1. zinc beryllium selenide ZnBe₂Se₃ (P3m1), temperature: 300, grain: 20: Boltzmann equation in PET-MAD, on a structure that the potential relaxed and DFT didn't mean LTC in 20 nm grains at 300 K from Boltzmann transport calculations using a machine-learned force field 4.86 W/m·K
2. potassium copper oxide K₂Cu₄O₃ (I4̄m2), temperature: 300, grain: 20: Boltzmann equation in PET-MAD, on a structure that the potential relaxed and DFT didn't mean LTC in 20 nm grains at 300 K from Boltzmann transport calculations using a machine-learned force field 0.58 W/m·K
3. carbon (Fd3̄m), temperature: 300, grain: 20: Boltzmann equation in PET-MAD, on a structure that the potential relaxed and DFT didn't mean LTC in 20 nm grains at 300 K from Boltzmann transport calculations using a machine-learned force field 78.64 W/m·K
4. Al1 Ca3 Li1 N2 O2 (R3m), temperature: 300, grain: 20: Boltzmann equation in PET-MAD, on a structure that the potential relaxed and DFT didn't mean LTC in 20 nm grains at 300 K from Boltzmann transport calculations using a machine-learned force field 5.57 W/m·K